| Crystal | System | Functional | Remark | Result |
|---|---|---|---|---|
| near-interface Ge dangling bond backed by three Ge, HfO2 on Ge(001) | 0.7 Å into the Ge from interface 2, the lower (001) face of Ge against HfO2, total charge 0, reaction: Ge-H + HF → Ge-F + H2 | r2SCAN+rVV10 | one path at one site in one model; an end point may not be fully relaxed; more than one step, with one saddle converged; HSE06 and r2SCAN have different tops; not checked against measurements | ΔETS relative to a lone neutral passivated DB and HF gas 0.42 eV |
| carbon dangling bond with three silicon back bonds near the interface between SiO2 and the polar surfaces of 4H-SiC | 0.8 Å into the 4H-SiC from interface 2, the C face, (000-1), of 4H-SiC against SiO2, total charge 0, reaction: C-H + HF → C-F + H2 | r2SCAN+rVV10 | one path at one site in one model; an end point may not be fully relaxed; not checked against measurements | ΔETS relative to a lone neutral passivated DB and HF gas 4.59 eV; final-state energy relative to the isolated neutral passivated site and gas-phase HF 1.73 eV; energy of the separated products relative to the separated reactants 1.77 eV |